Calculated properties

[RPBE] boundary diffusion of the substitutional-W/Rh-site-vacancy pair along the Σ3 (112) symmetric tilt boundary with [1-10] tilt axis in CsCl-type RhAl (remark: not checked against measurements): point-defect segregation energy from bulk RhAl (negative if exothermic) = -0.65 eV